First-principles data

PET-OMat-S (machine-learned potential) run on L12 MgAg3, (001) in-plane biaxial strain of -0.8% finished: energy relative to the unstrained structure = 0.551 meV atom⁻¹, mean in-plane stress σ∥ (positive = tensile) = -0.621 GPa
PET-OMat-S (machine-learned potential) run on 2H-SiC (P63mc), +0.8% biaxial strain in the (0001) plane finished: energy relative to the unstrained structure = 2.401 meV atom⁻¹, mean in-plane stress σ∥ (positive = tensile) = 4.506 GPa
spline MEAM (force field) run on Ta (Im-3m), (001) in-plane biaxial strain of +2% finished: energy relative to the unstrained structure = 11.27 meV atom⁻¹, mean in-plane stress σ∥ (positive = tensile) = 4.716 GPa
PET-OMat-S (machine-learned potential) run on B2NAs (P-4m2), uniaxial strain ε = +1.5% along [110] finished: energy relative to the unstrained structure = 2.198 meV atom⁻¹, uniaxial stress (tension positive) = 4.937 GPa
PET-MAD-S 1.6 (machine-learned potential) run on L12 Pt3Sn (Pm-3m), (001) in-plane biaxial strain of -1% finished: energy relative to the unstrained structure = 1.467 meV atom⁻¹, mean in-plane stress σ∥ (positive = tensile) = -1.574 GPa
AM05 run on ScAlN2 (P3m1), (0001) in-plane biaxial strain of +2.4% finished: energy relative to the unstrained structure = 6.885 meV atom⁻¹, mean in-plane stress σ∥ (positive = tensile) = 3.222 GPa
PET-OMat-S (machine-learned potential) run on rock-salt HfC (Fm-3m), -0.5% biaxial strain in the (110) plane finished: energy relative to the unstrained structure = 0.996 meV atom⁻¹, mean in-plane stress σ∥ (positive = tensile) = -2.541 GPa
DFT-PBE run on AlBN2 (P3m1), (10-10) in-plane biaxial strain of -1.2% finished: energy relative to the unstrained structure = 4.082 meV atom⁻¹, mean in-plane stress σ∥ (positive = tensile) = -6.372 GPa
DFT-PBE run on zinc-blende GaSb, (001) in-plane biaxial strain of -1% finished: energy relative to the unstrained structure = 1.439 meV atom⁻¹, mean in-plane stress σ∥ (positive = tensile) = -0.793 GPa
DFT-PBE run on Si2CSn (Fmm2), uniaxial strain ε = +2% along [001] finished: energy relative to the unstrained structure = 3.343 meV atom⁻¹, uniaxial stress (tension positive) = 2.856 GPa
rigid-ion Morse (force field) run on NaCl-type SrO, (001) in-plane biaxial strain of +0.75% finished: energy relative to the unstrained structure = 1.095 meV atom⁻¹, mean in-plane stress σ∥ (positive = tensile) = 1.347 GPa
MEAM (force field) run on Pd (Fm-3m), +0.75% biaxial strain in the (001) plane finished: energy relative to the unstrained structure = 0.713 meV atom⁻¹, mean in-plane stress σ∥ (positive = tensile) = 1.015 GPa
GFN1-xTB (tight binding) run on CuAu-ordered Ga2PAs, (001) in-plane biaxial strain of +0.75% finished: energy relative to the unstrained structure = 0.710 meV atom⁻¹, mean in-plane stress σ∥ (positive = tensile) = 0.664 GPa
PET-OMat-S (machine-learned potential) run on In2AlN3 (I-4m2), uniaxial strain ε = +2.4% along [001] finished: energy relative to the unstrained structure = 2.865 meV atom⁻¹, uniaxial stress (tension positive) = 2.792 GPa
PET-OMAD-S+D3(BJ) (machine-learned potential) run on zinc-blende ZnSe, uniaxial [001] strain of -2.4%, laterally clamped finished: energy relative to the unstrained structure = 3.539 meV atom⁻¹, uniaxial stress (tension positive) = -2.220 GPa
DFT-PBE run on B2 RuSi, uniaxial strain ε = -0.75% along [110] finished: energy relative to the unstrained structure = 0.417 meV atom⁻¹, uniaxial stress (tension positive) = -1.569 GPa
PET-OMat-S (machine-learned potential) run on purple plague (AuAl2) (Fm-3m), +1.6% biaxial strain in the (110) plane finished: energy relative to the unstrained structure = 0.271 meV atom⁻¹, mean in-plane stress σ∥ (positive = tensile) = 0.448 GPa
SevenNet-l3i5 (machine-learned potential) run on ceria (CeO2) (Fm-3m), (001) in-plane biaxial strain of -0.75% finished: energy relative to the unstrained structure = 1.722 meV atom⁻¹, mean in-plane stress σ∥ (positive = tensile) = -2.727 GPa
rev-vdW-DF2 run on Si2GeSn (Pmm2), +0.75% biaxial strain in the (001) plane finished: energy relative to the unstrained structure = 1.000 meV atom⁻¹, mean in-plane stress σ∥ (positive = tensile) = 0.843 GPa
DFT (LDA) run on 4H-Ag, (0001) in-plane biaxial strain of -3% (remark: doubtful) finished: energy relative to the unstrained structure = 27.44 meV atom⁻¹
DFT-PBEsol run on rock-salt LiF, (111) in-plane biaxial strain of -1% finished: energy relative to the unstrained structure = 1.347 meV atom⁻¹, mean in-plane stress σ∥ (positive = tensile) = -1.839 GPa
GFN1-xTB (tight binding) run on rock-salt TiN (Fm-3m), uniaxial strain ε = -2.4% along [110] finished: energy relative to the unstrained structure = 4.466 meV atom⁻¹, uniaxial stress (tension positive) = -6.953 GPa
DFT (LDA) run on Ca3NSb (Pm-3m), uniaxial strain ε = +1.6% along [001] finished: energy relative to the unstrained structure = 2.192 meV atom⁻¹, uniaxial stress (tension positive) = 2.102 GPa
MACE-MPA-0 (machine-learned potential) run on MAX-phase Ti2CGe, +3% biaxial (0001) strain at constant perpendicular cell length finished: energy relative to the unstrained structure = 27.43 meV atom⁻¹, mean in-plane stress σ∥ (positive = tensile) = 10.02 GPa